With r²SCAN+rVV10, we obtain for the (001) surface of thorium rhodium germanide ThRh2Ge2 (space group No. 139) an E_surf of 1.7 J m⁻².